First-principles data

O-site C with added H close to the a-HfO₂/a-InGaZn₄O₇ interface, 0.2 Å into the amorphous HfO2 from interface 1
functional: TASK
remark: one site in one model; a metastable level in HSE06; the glass itself may hold the carrier; the passivant doesn't stay bonded at the defect; includes a wider rearrangement of the stack; the same calculation in HSE06 missed its lab check
Fermi level above the amorphous InGaZn₄O₇ VBM at which charge states +4 and +3 have equal formation energy: 0.99 eV
Fermi level above the amorphous InGaZn₄O₇ VBM at which charge states +3 and +2 have equal formation energy: 1.99 eV
Fermi level above the amorphous InGaZn₄O₇ VBM at which charge states +2 and +1 have equal formation energy: 1.50 eV